Compound; Symmetry; Theory; Lowest optical phonon at the zone centre (negative if imaginary) [cm⁻¹]
Al₃Ga₅As₄Sb₄; Cm; SevenNet-l3i5 (machine-learned potential); 39.84